Calculated properties

When Lu3Ni2Ge3 in Cmcm is calculated with DFT (PBE), the magnetization M is 0.0 μB/atom.
When FeNi3B2 in Fmm2 (+3% uniaxial strain along [010]) is calculated with DFT (LDA) (remark: not the ground state), the magnetization M is 0.3 μB/atom.
When the Fe-Pt-Ni compound Fe$_{3}$PtNi$_{2}$ in C2/m is calculated with WC, the magnetization M is 1.6 μB/atom.
When Fe$_{3}$CoB$_{4}$ (iron cobalt boride) in Pm is calculated with DFT (PBE), the magnetization M is 0.4 μB/atom.
Experiment gives Fe0.5Ni0.5 (alloy, Fm-3m) a saturation moment per atom of 1.56 μB (single crystal, 300 K, disordered, volume magnetization). We ran DFT (r2SCAN) on the Fe-Ni compound FeNi in R$\bar{3}$m and found that its magnetization M is 1.7 μB/atom.
When VTiSSe$_{3}$ in Pm is calculated with DFT (PBE), the magnetization M is 0.2 μB/atom.
We ran DFT (PBE) on antiperovskite MgCo$_{3}$C and found that its magnetization M is 0.2 μB/atom.
We ran DFT (r2SCAN) on CuMnP (copper manganese phosphide) in P4/nmm (+2.4% uniaxial strain parallel to [100]) and found that its magnetization M is 0.0 μB/atom.
When Ti3MoRuCo in P4mm (-0.5% biaxial strain in the (001) plane) is calculated with RPBE, the magnetization M is 0.1 μB/atom.
We ran DFT (PBEsol) on Re$_{2}$S$_{3}$Te in P3m1 and found that its magnetization M is 0.1 μB/atom.
We ran r2SCAN+rVV10 on HfTi$_{2}$VO$_{8}$ (hafnium titanium vanadium oxide) in P2/m and found that its magnetization M is 0.1 μB/atom.
When LaBiFe$_{2}$O$_{6}$ (lanthanum bismuth iron oxide) in R3 (+2% equibiaxial strain in (0001)) is calculated with mBJ, the magnetization M is 0.0 μB/atom.